Calculated properties

When AlMg (Imma, No. 74) is calculated with MACE-MPA-0 (machine-learned potential), the energy relative to the R-3m order is -7.642 meV/atom.